[r2SCAN] PtPd5Cu6 (space group Cmmm), (010) surface, 18.9 Å film: mean distance to the nearest neighbour = 2.571 Å, distance between the film's outermost nuclei = 16.85 Å, shortest distance between two atoms = 2.559 Å
[r2SCAN] Sc4TiO4Se4 (space group C2/m), (110) surface plane, 10.1 Å film: mean distance to the nearest neighbour = 2.163 Å, distance between the film's outermost nuclei = 11.37 Å, shortest distance between two atoms = 1.831 Å
[r2SCAN] Ti2PdZn (space group I4/mmm), (100) surface plane, 5.8 Å film: mean distance to the nearest neighbour = 2.699 Å, distance between the film's outermost nuclei = 3.839 Å, shortest distance between two atoms = 2.668 Å
[r2SCAN] Zr4CoNi (space group I422), (100) surface, 9.5 Å film: mean distance to the nearest neighbour = 2.547 Å, distance between the film's outermost nuclei = 8.325 Å, shortest distance between two atoms = 2.435 Å
[PBEsol] MnNi3Ga, thin film exposing the (110) face, about 8 Å thick (on the ordered crystal's own axes), with Pd for the outermost Ni: mean distance to the nearest neighbour = 2.430 Å, height between the outermost atoms = 7.416 Å, distance from a replaced site to the nearest atom of the rest of the film = 2.464 Å
[HSE06] CuSn2GaO4 (space group C2/m), (100) surface, 5.6 Å film: mean distance to the nearest neighbour = 1.939 Å, distance between the film's outermost nuclei = 5.053 Å, shortest distance between two atoms = 1.856 Å
[PBEsol] Au3Ag2In2 (space group C2/m), (110) surface, 7.6 Å film: mean distance to the nearest neighbour = 2.757 Å, distance between the film's outermost nuclei = 6.664 Å, shortest distance between two atoms = 2.731 Å
[HSE06] La2NSeF (space group C2/m), (110) surface plane, 11.4 Å film: mean distance to the nearest neighbour = 2.454 Å, distance between the film's outermost nuclei = 10.62 Å, shortest distance between two atoms = 2.134 Å
[HSE06] KCd2F5 (space group Immm), (100) surface plane, 3.5 Å film: mean distance to the nearest neighbour = 2.241 Å, distance between the film's outermost nuclei = 3.273 Å, shortest distance between two atoms = 2.183 Å
[HSE06] Sr2AuBi (space group Fm-3m), (110) surface plane, 11.1 Å film: mean distance to the nearest neighbour = 3.323 Å, distance between the film's outermost nuclei = 8.640 Å, shortest distance between two atoms = 3.254 Å
[HSE06] LiGaO2 (space group I-42d), (110) surface, 9.5 Å film: mean distance to the nearest neighbour = 1.830 Å, distance between the film's outermost nuclei = 8.011 Å, shortest distance between two atoms = 1.722 Å
[r2SCAN] Ta4MnSi (space group P4/mcc), (101) surface plane, 7.8 Å film: mean distance to the nearest neighbour = 2.472 Å, distance between the film's outermost nuclei = 6.242 Å, shortest distance between two atoms = 2.296 Å